r2SCAN predicts that an O atom (bonded to 3 In and 1 Ga; to 2 In and 2 Ga without the defect; 3.97 Å from the defect) at interstitial H (charge +1; as a hydroxyl; nearest metals In at 2.6 Å, In at 2.7 Å, Zn at 2.8 Å, Zn at 3.0 Å and In at 3.1 Å) in low-density a-InGaZnO₄ (ρ = 5.53 g/cm³) (remark: not checked against measurements; a learned potential made the glass; without the cell's charged background, about 0.2 eV higher per unit of positive charge; with the core hole its sign may differ) has an O 1s binding energy shift in the initial-state approximation, relative to the O mean in the pristine film of 0.33 eV and an O 1s BE shift (initial state only, same atom, defective minus pristine) of -0.15 eV.